Relaxed structures from a DFT study of Cu on Ga's site at the Ga core of the 30° Shockley partial in GaP (F-43m)

They can include metastable forms and reference structures, such as a clean host or a free molecule. Learned potentials proposed many of the starting structures, and made any amorphous part.

The defect in the dipole's cell (CuGa287P288), relaxed in r2SCAN:
576
Lattice="20.6184 -18.908 0.9328 19.5518 18.908 -0.8187 0 0 15.4207" pbc="T T T"
P 12.014 9.042 -0.342
Ga 27.626 9.822 -0.27
P 16.533 5.898 -0.172
Ga 25.442 6.676 -0.189
P 18.737 9.036 -0.157
P 25.412 9.031 -0.198
Ga 14.258 9.828 -0.224
Ga 20.964 9.819 -0.15
P 14.28 12.192 -0.201
P 21.074 2.743 -0.057
Ga 16.598 3.542 -0.106
Ga 23.289 3.532 -0.08
P 23.226 5.889 -0.137
Ga 18.764 6.679 -0.14
P 20.965 12.177 -0.121
Ga 16.521 12.982 -0.131
Ga 23.185 12.961 -0.147
P 23.208 15.319 -0.078
P 16.576 15.338 -0.043
Ga 18.817 16.139 -0.024
P 12.472 -0.442 0.141
P 18.976 -0.397 0.072
Ga 14.627 0.397 0.056
Ga 21.193 0.386 0.062
Ga 25.844 -2.753 0.245
Ga 12.493 -2.808 0.276
P 28.165 -6.682 0.391
Ga 10.316 -6.058 0.448
P 30.423 -3.472 0.391
Ga 30.404 -5.856 0.485
P 10.345 -3.744 0.454
P 8.071 -6.743 0.571
Ga 5.859 -2.791 0.685
Ga 32.695 -2.739 0.768
P 5.903 -0.414 0.819
Ga 3.751 0.42 0.922
P 33.023 -0.432 1.117
P 39.614 -0.403 1.055
Ga 37.385 0.375 1.17
P 4.055 2.769 1.15
Ga 6.323 3.538 1.216
P 6.382 5.9 1.318
Ga 31.093 0.618 1.511
Ga 33.257 3.63 1.46
P 33.212 5.978 1.457
Ga 8.636 6.656 1.501
P 9.212 -0.602 1.613
P 10.985 2.696 1.625
P 31.02 2.909 1.597
Ga 28.773 6.714 1.625
P 28.751 9.063 1.639
Ga 10.892 9.854 1.561
Ga 13.213 3.53 1.735
P 13.161 5.891 1.66
P 26.565 5.907 1.732
Ga 15.399 6.68 1.74
P 15.384 9.041 1.716
Ga 24.299 9.813 1.738
P 17.726 2.748 1.845
Ga 26.612 3.551 1.778
P 19.885 5.89 1.796
Ga 22.107 6.674 1.788
P 22.079 9.031 1.773
Ga 17.619 9.826 1.767
P 17.632 12.186 1.796
P 24.293 12.169 1.763
Ga 19.862 12.974 1.816
P 24.412 2.746 1.853
Ga 19.949 3.533 1.857
P 19.911 15.332 1.892
Ga 22.136 16.13 1.878
P 15.653 -0.399 2.036
P 22.345 -0.402 1.991
P 29.048 -0.37 1.997
Ga 11.304 0.373 1.994
Ga 17.865 0.394 1.997
Ga 24.561 0.389 1.966
P 18 -16.148 2.128
Ga 20.217 -15.351 2.086
P 20.241 -3.54 2.112
Ga 15.779 -2.757 2.134
Ga 22.466 -2.76 2.118
P 20.295 -12.985 2.161
Ga 15.878 -12.17 2.216
Ga 22.524 -12.2 2.172
P 15.874 -9.814 2.239
P 22.552 -9.834 2.202
Ga 24.787 -9.053 2.247
Ga 18.095 -9.038 2.2
P 18.072 -6.679 2.186
P 24.786 -6.686 2.224
Ga 20.296 -5.899 2.173
P 13.574 -3.56 2.221
P 26.998 -3.527 2.211
Ga 13.614 -5.919 2.261
Ga 27.025 -5.899 2.295
Ga 9.188 -2.89 2.305
Ga 29.248 -2.737 2.27
P 29.277 -9.871 2.394
Ga 11.423 -9.072 2.368
P 11.405 -6.723 2.396
P 31.53 -6.675 2.447
Ga 6.956 -5.961 2.509
Ga 33.779 -5.891 2.647
P 6.973 -3.61 2.558
Ga 7.21 0.389 2.627
P 33.82 -3.536 2.719
Ga 36.083 -2.703 2.812
P 2.725 -0.41 2.854
Ga 0.52 0.395 2.905
P 36.132 -0.362 2.994
Cu 33.992 0.451 3.03
P 7.497 2.707 3.131
P 34.249 2.713 3.318
Ga 32.116 6.72 3.415
Ga 9.777 3.442 3.477
P 9.773 5.832 3.46
P 29.887 5.96 3.541
P 12.014 9.04 3.514
Ga 29.884 3.618 3.554
Ga 12.012 6.662 3.563
Ga 14.255 9.832 3.63
Ga 27.635 9.833 3.576
P 14.274 12.198 3.649
P 14.352 2.742 3.705
P 27.712 2.777 3.719
P 16.528 5.89 3.683
P 23.23 5.892 3.714
Ga 18.761 6.675 3.716
Ga 25.445 6.685 3.664
P 18.739 9.035 3.697
P 25.418 9.04 3.655
Ga 20.967 9.821 3.704
P 20.977 12.182 3.731
Ga 16.514 12.986 3.721
Ga 23.201 12.97 3.707
P 21.078 2.745 3.793
Ga 16.589 3.531 3.753
Ga 23.289 3.535 3.771
P 16.561 15.343 3.794
P 23.254 15.334 3.773
Ga 18.798 16.14 3.827
P 19.009 -0.401 3.916
P 25.665 -0.404 3.925
Ga 14.476 0.392 3.934
Ga 21.216 0.388 3.901
Ga 27.855 0.431 3.874
P 21.328 -16.143 4.002
Ga 23.562 -15.346 4.017
Ga 19.118 -2.758 4.03
P 12.233 -0.417 4.039
Ga 16.859 -15.338 4.059
P 16.966 -12.97 4.128
P 23.637 -12.985 4.103
Ga 19.183 -12.189 4.095
P 19.204 -9.825 4.125
Ga 21.43 -9.046 4.126
P 21.416 -6.684 4.11
Ga 16.955 -5.905 4.115
Ga 23.648 -5.907 4.137
P 16.904 -3.547 4.057
P 23.6 -3.545 4.068
Ga 12.441 -2.771 4.136
Ga 25.833 -2.763 4.105
Ga 25.878 -12.207 4.168
P 25.912 -9.839 4.189
Ga 14.762 -9.051 4.18
P 14.739 -6.695 4.173
P 12.546 -9.845 4.262
Ga 28.155 -9.057 4.295
P 28.167 -6.679 4.25
Ga 10.261 -5.9 4.312
Ga 30.409 -5.858 4.342
P 10.222 -3.509 4.323
P 30.431 -3.471 4.265
P 8.063 -6.721 4.423
Ga 5.932 -2.792 4.533
P 6.183 -0.424 4.628
Ga 32.704 -2.699 4.653
Ga 3.933 0.393 4.742
P 32.96 -0.36 4.914
P 39.54 -0.401 4.907
Ga 37.307 0.381 4.896
P 4.087 2.756 4.994
Ga 6.342 3.527 5.056
Ga 33.241 3.627 5.221
P 6.392 5.894 5.161
P 33.204 5.972 5.337
Ga 8.641 6.657 5.349
Ga 10.894 9.855 5.416
Ga 31.009 0.591 5.494
P 10.944 2.671 5.505
P 31.005 2.896 5.48
P 13.151 5.874 5.52
Ga 28.765 6.722 5.481
P 28.748 9.069 5.486
Ga 13.194 3.506 5.6
Ga 26.593 3.556 5.647
P 19.887 5.889 5.649
P 26.558 5.911 5.587
Ga 15.393 6.67 5.594
Ga 22.109 6.671 5.642
P 15.381 9.034 5.566
P 22.078 9.028 5.628
Ga 17.618 9.821 5.619
Ga 24.298 9.809 5.593
P 17.634 12.182 5.643
P 24.289 12.163 5.623
P 17.732 2.747 5.696
P 24.397 2.746 5.708
Ga 19.953 3.532 5.71
Ga 19.865 12.973 5.664
P 19.917 15.333 5.731
Ga 22.144 16.136 5.715
P 15.675 -0.404 5.833
P 22.314 -0.406 5.849
P 28.962 -0.389 5.846
Ga 17.88 0.392 5.818
Ga 24.517 0.388 5.828
Ga 20.205 -15.351 5.933
P 17.985 -16.152 5.953
P 20.288 -12.986 6.013
Ga 22.516 -12.197 6.028
P 18.067 -6.682 6.047
Ga 20.291 -5.903 6.032
P 13.577 -3.565 6.042
P 20.234 -3.544 5.972
Ga 15.782 -2.762 5.973
Ga 22.457 -2.764 5.976
Ga 11.177 0.364 6.044
Ga 15.872 -12.174 6.068
P 15.87 -9.818 6.103
P 22.547 -9.833 6.057
Ga 24.783 -9.055 6.105
Ga 18.091 -9.041 6.058
P 24.78 -6.69 6.081
Ga 13.618 -5.924 6.1
P 26.983 -3.537 6.072
Ga 29.229 -2.747 6.13
P 29.28 -9.871 6.247
Ga 11.422 -9.077 6.189
P 11.408 -6.729 6.187
Ga 27.019 -5.905 6.153
P 31.531 -6.674 6.306
Ga 6.951 -5.973 6.375
Ga 9.157 -2.888 6.373
Ga 33.781 -5.899 6.503
P 6.95 -3.626 6.451
P 33.819 -3.535 6.585
P 2.749 -0.401 6.638
Ga 36.082 -2.759 6.666
Ga 0.536 0.4 6.694
Ga 7.082 0.407 6.679
P 36.225 -0.394 6.863
Ga 34.005 0.42 6.941
P 7.461 2.736 7.008
P 9.156 -0.596 7.059
P 34.229 2.785 7.165
Ga 9.755 3.462 7.346
P 9.765 5.844 7.318
Ga 32.095 6.742 7.278
Ga 29.871 3.632 7.425
P 29.871 5.976 7.397
Ga 12.009 6.664 7.419
P 12.015 9.041 7.369
Ga 27.625 9.822 7.43
P 16.535 5.896 7.537
Ga 25.44 6.677 7.525
P 25.412 9.031 7.512
Ga 14.259 9.826 7.482
P 14.283 12.192 7.499
P 14.376 2.741 7.558
P 27.7 2.777 7.571
Ga 16.601 3.54 7.604
Ga 23.286 3.531 7.634
P 23.225 5.888 7.572
Ga 18.766 6.677 7.57
P 18.739 9.034 7.551
Ga 20.966 9.817 7.559
P 20.967 12.176 7.586
Ga 16.526 12.976 7.572
Ga 23.187 12.96 7.562
P 16.585 15.336 7.645
P 23.209 15.318 7.629
Ga 27.804 0.426 7.729
P 21.072 2.742 7.653
Ga 18.827 16.135 7.676
P 21.334 -16.142 7.841
P 18.974 -0.398 7.779
P 25.622 -0.406 7.769
Ga 14.631 0.397 7.767
Ga 21.189 0.385 7.765
Ga 16.904 -15.356 7.9
Ga 23.571 -15.349 7.857
P 23.64 -12.987 7.948
Ga 19.18 -12.2 7.949
P 23.59 -3.55 7.923
P 16.887 -3.541 7.915
Ga 19.105 -2.756 7.886
P 12.474 -0.442 7.852
P 16.958 -12.987 7.981
Ga 25.884 -12.216 8.016
P 19.2 -9.835 7.98
P 25.914 -9.846 8.042
Ga 21.426 -9.053 7.982
Ga 14.751 -9.043 8.038
P 14.725 -6.685 8.032
P 21.413 -6.691 7.966
Ga 16.945 -5.901 7.973
Ga 23.643 -5.912 7.993
Ga 12.494 -2.808 7.987
Ga 25.818 -2.762 7.962
P 12.526 -9.813 8.123
P 28.166 -6.681 8.107
P 30.428 -3.465 8.123
Ga 28.157 -9.06 8.15
Ga 10.317 -6.059 8.158
Ga 30.408 -5.854 8.199
P 10.347 -3.744 8.164
P 8.071 -6.743 8.276
Ga 5.86 -2.792 8.393
Ga 32.704 -2.696 8.512
P 5.903 -0.414 8.525
Ga 3.752 0.421 8.624
P 39.619 -0.404 8.743
Ga 37.406 0.395 8.778
P 32.856 -0.344 8.886
P 4.056 2.769 8.857
Ga 6.325 3.538 8.925
P 6.383 5.9 9.028
Ga 33.174 3.605 9.129
P 33.202 5.955 9.181
Ga 8.637 6.656 9.211
P 9.212 -0.602 9.323
P 10.986 2.696 9.335
P 30.956 2.89 9.329
Ga 28.755 6.741 9.335
P 28.744 9.083 9.346
Ga 10.894 9.853 9.272
Ga 13.214 3.529 9.445
P 13.162 5.89 9.37
P 26.558 5.907 9.446
Ga 15.401 6.677 9.449
P 15.386 9.037 9.422
Ga 24.3 9.813 9.449
Ga 26.608 3.548 9.517
P 19.886 5.889 9.507
Ga 22.109 6.673 9.5
P 22.079 9.031 9.484
Ga 17.621 9.823 9.476
P 17.635 12.183 9.502
P 24.293 12.17 9.473
Ga 19.865 12.971 9.524
P 28.884 -0.397 9.644
P 17.728 2.748 9.557
P 24.404 2.747 9.568
Ga 19.951 3.531 9.57
P 19.915 15.332 9.598
Ga 22.141 16.13 9.585
P 15.658 -0.398 9.747
P 22.315 -0.407 9.705
Ga 11.305 0.373 9.704
Ga 17.87 0.393 9.71
Ga 24.518 0.388 9.689
P 18.005 -16.145 9.812
Ga 20.229 -15.351 9.784
P 20.232 -3.545 9.823
Ga 15.781 -2.757 9.845
Ga 22.454 -2.764 9.832
P 20.293 -12.987 9.867
Ga 15.868 -12.184 9.922
Ga 22.523 -12.203 9.881
P 22.547 -9.839 9.912
Ga 18.089 -9.046 9.91
P 18.067 -6.686 9.897
P 24.775 -6.696 9.935
Ga 20.289 -5.905 9.885
P 13.575 -3.558 9.932
P 26.97 -3.545 9.924
Ga 30.945 0.626 9.947
P 15.868 -9.826 9.951
Ga 24.782 -9.06 9.958
Ga 13.614 -5.918 9.972
Ga 27.012 -5.908 10.007
Ga 9.188 -2.89 10.015
Ga 29.203 -2.724 9.971
P 29.279 -9.871 10.105
Ga 11.42 -9.067 10.082
P 11.405 -6.719 10.108
P 31.534 -6.674 10.159
Ga 6.956 -5.963 10.218
Ga 33.788 -5.912 10.35
P 6.973 -3.611 10.267
Ga 7.207 0.388 10.336
P 33.84 -3.55 10.421
Ga 36.106 -2.775 10.517
P 2.727 -0.409 10.556
Ga 0.526 0.401 10.601
P 36.337 -0.416 10.705
Ga 34.146 0.366 10.779
P 7.496 2.706 10.842
P 34.251 2.756 11.017
Ga 32.104 6.725 11.129
Ga 9.776 3.441 11.187
P 9.773 5.831 11.17
P 12.015 9.037 11.224
Ga 29.894 3.698 11.27
P 29.863 6.021 11.254
Ga 12.012 6.66 11.273
Ga 14.259 9.823 11.337
Ga 27.631 9.84 11.29
P 14.352 2.742 11.416
P 27.735 2.758 11.429
P 16.529 5.89 11.394
P 23.23 5.892 11.429
Ga 18.761 6.675 11.426
Ga 25.446 6.685 11.379
P 18.739 9.035 11.408
P 25.417 9.042 11.368
Ga 20.968 9.821 11.415
P 14.281 12.187 11.355
P 20.977 12.183 11.443
Ga 16.522 12.971 11.433
Ga 23.201 12.971 11.417
P 21.079 2.745 11.51
Ga 16.59 3.531 11.464
Ga 23.292 3.533 11.491
P 16.575 15.331 11.513
P 23.252 15.335 11.485
Ga 18.813 16.13 11.539
P 19.01 -0.4 11.634
P 25.616 -0.407 11.643
Ga 14.478 0.393 11.645
Ga 21.217 0.389 11.627
Ga 27.812 0.378 11.59
P 21.33 -16.14 11.707
Ga 23.567 -15.345 11.724
Ga 19.117 -2.758 11.743
P 12.234 -0.416 11.749
Ga 16.909 -15.35 11.76
P 16.963 -12.983 11.835
P 23.638 -12.984 11.812
Ga 19.185 -12.198 11.804
P 19.199 -9.834 11.835
Ga 21.426 -9.052 11.836
P 21.411 -6.69 11.821
Ga 16.956 -5.905 11.827
Ga 23.642 -5.912 11.848
P 23.588 -3.552 11.78
P 16.904 -3.547 11.77
Ga 12.441 -2.769 11.846
Ga 25.817 -2.761 11.818
Ga 25.88 -12.205 11.878
P 25.914 -9.837 11.898
Ga 14.763 -9.05 11.891
P 14.74 -6.695 11.884
P 12.549 -9.84 11.974
Ga 28.158 -9.053 12.006
P 28.172 -6.673 11.958
Ga 10.259 -5.896 12.022
Ga 30.414 -5.841 12.049
P 10.221 -3.506 12.034
P 30.444 -3.45 11.959
P 8.061 -6.716 12.136
Ga 5.931 -2.793 12.244
P 6.179 -0.425 12.338
Ga 32.744 -2.737 12.356
Ga 31.031 0.62 12.441
Ga 3.927 0.394 12.454
P 39.589 -0.41 12.619
P 33.085 -0.415 12.727
Ga 37.395 0.397 12.679
P 4.084 2.756 12.706
Ga 6.341 3.527 12.767
P 6.391 5.894 12.872
Ga 33.208 3.612 12.98
P 33.215 5.961 13.035
P 31.007 2.87 13.14
Ga 8.64 6.656 13.059
Ga 10.893 9.855 13.124
P 10.943 2.671 13.215
P 13.15 5.874 13.23
Ga 28.758 6.742 13.202
P 28.744 9.084 13.206
Ga 13.193 3.506 13.31
Ga 26.617 3.545 13.343
P 26.561 5.906 13.3
Ga 15.392 6.671 13.305
P 15.381 9.034 13.279
P 22.078 9.03 13.34
Ga 17.618 9.821 13.332
Ga 24.298 9.81 13.305
P 24.287 12.165 13.335
P 17.731 2.748 13.409
P 24.411 2.746 13.425
Ga 19.953 3.533 13.423
P 19.887 5.89 13.361
Ga 22.109 6.673 13.354
P 17.634 12.181 13.36
Ga 19.864 12.973 13.378
Ga 22.143 16.136 13.429
P 15.675 -0.403 13.545
P 29.094 -0.342 13.486
Ga 17.879 0.394 13.533
P 19.916 15.333 13.451
Ga 20.225 -15.345 13.647
P 22.327 -0.403 13.579
Ga 24.536 0.389 13.564
P 18.002 -16.141 13.673
P 20.292 -12.982 13.725
Ga 22.521 -12.193 13.738
Ga 20.293 -5.902 13.743
P 20.236 -3.542 13.685
Ga 15.782 -2.761 13.684
Ga 22.46 -2.762 13.691
Ga 15.879 -12.179 13.782
P 15.873 -9.821 13.811
P 22.55 -9.83 13.767
Ga 24.787 -9.05 13.814
Ga 18.093 -9.042 13.769
P 18.069 -6.682 13.758
P 24.786 -6.684 13.789
Ga 13.619 -5.921 13.81
P 13.577 -3.563 13.753
P 26.999 -3.524 13.77
Ga 29.24 -2.691 13.812
Ga 11.175 0.364 13.755
Ga 11.421 -9.07 13.898
P 11.407 -6.723 13.896
Ga 27.025 -5.893 13.858
P 29.279 -9.871 13.957
P 31.531 -6.674 14.011
Ga 6.95 -5.973 14.09
Ga 9.156 -2.886 14.084
Ga 33.788 -5.923 14.211
P 6.948 -3.626 14.164
P 33.839 -3.568 14.286
Ga 36.098 -2.766 14.388
P 2.752 -0.401 14.355
Ga 0.541 0.4 14.434
Ga 7.078 0.406 14.39
P 36.317 -0.408 14.602
Ga 34.129 0.417 14.675
P 7.458 2.735 14.719
P 9.154 -0.595 14.77
P 34.255 2.783 14.887
P 9.764 5.844 15.028
Ga 32.104 6.745 14.977
Ga 9.753 3.462 15.056
Ga 29.911 3.62 15.084
P 29.886 5.967 15.098
Ga 12.008 6.665 15.129
P 14.374 2.742 15.269
P 27.736 2.777 15.277
Ga 27.937 0.427 15.4
P 25.719 -0.393 15.487
P 21.332 -16.14 15.562
Ga 16.922 -15.352 15.634
Ga 23.57 -15.349 15.572
P 16.889 -3.539 15.626
P 23.609 -3.54 15.633
Ga 19.106 -2.754 15.598
P 16.968 -12.982 15.695
P 23.64 -12.986 15.66
Ga 19.187 -12.195 15.664
Ga 25.884 -12.216 15.727
P 19.206 -9.83 15.691
Ga 14.754 -9.041 15.746
Ga 21.432 -9.047 15.693
P 14.726 -6.683 15.74
P 21.421 -6.684 15.676
Ga 16.946 -5.899 15.683
Ga 23.653 -5.903 15.702
P 12.53 -9.81 15.825
P 25.914 -9.845 15.751
Ga 28.155 -9.06 15.86
